Compound, Functional, Remark, Upper-limit estimate of log10(k_∞ / s⁻¹) at T = 200 °C, Upper-limit estimate of log10(k_∞ / s⁻¹) at T = 300 °C
gas-phase reaction [AlMe2Et]2 → 2 AlMe2Et, a collision-limit estimate on r²SCAN-D4//PBE0-D3(BJ), not checked against measurements, 10.8, 12.6